First-principles data

[r2SCAN+rVV10] GeP2S6 in R3, rhombohedral, absolute temperature 300 K: force from third-order IFCs as % of that from second-order IFCs at classical thermal displacements = 15, 4ph percentage of the scattering rate of heat-carrying modes = 5, percentage of lattice thermal conductivity from wave-like tunnelling = 2
[r2SCAN] Sr2BiInO6 in P21/c, monoclinic, absolute temperature 300 K: force from third-order IFCs as % of that from second-order IFCs at classical thermal displacements = 17, 4ph percentage of the scattering rate of heat-carrying modes = 10, percentage of lattice thermal conductivity from wave-like tunnelling = 13
[r2SCAN+U] Bi2MnRuO8 in Cmmm, orthorhombic, absolute temperature 600 K: force from third-order IFCs as % of that from second-order IFCs at classical thermal displacements = 23, 4ph percentage of the scattering rate of heat-carrying modes = 10, percentage of lattice thermal conductivity from wave-like tunnelling = 14
[r2SCAN] SrBPO5 in P3121, at 300 K: force from third-order IFCs as % of that from second-order IFCs at classical thermal displacements = 13, 4ph percentage of the scattering rate of heat-carrying modes = 21, percentage of lattice thermal conductivity from wave-like tunnelling = 30
[r2SCAN] PdAu2O4 in P4/ncc, tetragonal, absolute temperature 600 K: force from third-order IFCs as % of that from second-order IFCs at classical thermal displacements = 20, 4ph percentage of the scattering rate of heat-carrying modes = 8, percentage of lattice thermal conductivity from wave-like tunnelling = 6
[r2SCAN+rVV10] SrCaMgP2 in Cmc21, orthorhombic, absolute temperature 600 K: force from third-order IFCs as % of that from second-order IFCs at classical thermal displacements = 23, 4ph percentage of the scattering rate of heat-carrying modes = 9, percentage of lattice thermal conductivity from wave-like tunnelling = 13
[r2SCAN+rVV10] InPSe2S2 in P1, at 300 K: force from third-order IFCs as % of that from second-order IFCs at classical thermal displacements = 17, 4ph percentage of the scattering rate of heat-carrying modes = 13, percentage of lattice thermal conductivity from wave-like tunnelling = 1
[r2SCAN] SrNiC2 in Amm2, at 600 K: force from third-order IFCs as % of that from second-order IFCs at classical thermal displacements = 24, 4ph percentage of the scattering rate of heat-carrying modes = 10, percentage of lattice thermal conductivity from wave-like tunnelling = 2
[r2SCAN] Rb2Co3S4 in Ibam, orthorhombic, absolute temperature 300 K: force from third-order IFCs as % of that from second-order IFCs at classical thermal displacements = 24, 4ph percentage of the scattering rate of heat-carrying modes = 16, percentage of lattice thermal conductivity from wave-like tunnelling = 10
[r2SCAN] VPt3 in Pm-3m, cubic, absolute temperature 600 K: force from third-order IFCs as % of that from second-order IFCs at classical thermal displacements = 23, 4ph percentage of the scattering rate of heat-carrying modes = 13, percentage of lattice thermal conductivity from wave-like tunnelling = 5
[r2SCAN+U] YCrTeO6 in P-31c, trigonal, absolute temperature 600 K: force from third-order IFCs as % of that from second-order IFCs at classical thermal displacements = 19, 4ph percentage of the scattering rate of heat-carrying modes = 6, percentage of lattice thermal conductivity from wave-like tunnelling = 7
[r2SCAN] CrB-type ScSi, absolute temperature 300 K: force from third-order IFCs as % of that from second-order IFCs at classical thermal displacements = 15, 4ph percentage of the scattering rate of heat-carrying modes = 5, percentage of lattice thermal conductivity from wave-like tunnelling = 0.00